Calculated properties

With r2SCAN meta-GGA, we obtain for ZnMoO4 in P2_1/c a rms displacement at 298 K (O, a) of 0.130 Å, a rms displacement at 298 K (O, b) of 0.122 Å and a rms displacement at 298 K (O, c) of 0.141 Å.
With r2SCAN + SOC, we obtain for conduction electrons in ZnGaAlSe4 in I-4 a Seebeck coefficient at 900 K (doping 1e+18 per cm³) of -470 μV/K, a Seebeck coefficient at 900 K (doping 1e+19 per cm³) of -282 μV/K and a Seebeck coefficient at 900 K (doping 1e+20 per cm³) of -150 μV/K.
Calculations on CuBe2GaS4 in I-42m with r2SCAN meta-GGA yield a rms displacement along one axis at 298 K (Cu) of 0.101 Å, a rms displacement along one axis at 298 K (Be) of 0.092 Å, a rms displacement along one axis at 298 K (Ga) of 0.080 Å and a rms displacement along one axis at 298 K (S) of 0.077 Å.
With r2SCAN+rVV10, we obtain for Ba4BiSbO in I4mm a rms displacement at 298 K (Ba, c) of 0.121 Å, a rms displacement at 298 K (Ba, perpendicular to c) of 0.119 Å, a rms displacement at 298 K (Bi, c) of 0.104 Å, a rms displacement at 298 K (Bi, perpendicular to c) of 0.117 Å, a rms displacement at 298 K (Sb, c) of 0.102 Å and a rms displacement at 298 K (Sb, perpendicular to c) of 0.109 Å.
With PBEsol + SOC, we obtain for LaYPd4Sn2 in P-6m2 a plasma energy of 4.7 eV, a root mean square Fermi speed of 0.56 ×10⁶ m/s, a states of both spins at Fermi level of 0.55 per eV per atom, an electron phonon coupling lambda of 0.41, a transport electron phonon coupling of 0.42 and a phonon energy below which half of the transport coupling lies of 10 meV.
Calculations on BaAl2Sb2O7 in R32 (at a temperature of 300 K) with r2SCAN meta-GGA yield a lattice thermal conductivity within one 100 nm grain (a) of 2.5 W/(m K), a lattice thermal conductivity within one 100 nm grain (b) of 2.5 W/(m K) and a lattice thermal conductivity within one 100 nm grain (c) of 1.5 W/(m K).
Calculations on GdZnAsO in P4/nmm with r2SCAN meta-GGA yield a rms displacement at 298 K (O, c) of 0.093 Å and a rms displacement at 298 K (O, perpendicular to c) of 0.076 Å.
Calculations on ZnVO3 in Pnma with r2SCAN+U yield a vibrational free energy (50 K) of 65 meV/atom, a vibrational free energy (100 K) of 64 meV/atom, a vibrational free energy (200 K) of 55 meV/atom, a vibrational free energy (298 K) of 40 meV/atom, a vibrational free energy (600 K) of -45 meV/atom and a vibrational free energy (1000 K) of -213 meV/atom.